Calculated properties

SnCrTe$_3$, 2D sheet by PBE+U → ionization potential 4.71 eV